HISS run on O vacancy with added H and OH near the interface of SiO2 on Si0.75Ge0.25(001) strained to Si, at a depth of 0.3 Å in the Si0.75Ge0.25 from interface 1 (remark: one site in one model; shallow levels aren't counted; a lower structure may be missing) finished: stable charge state across the Si0.75Ge0.25 band gap = 0.00 e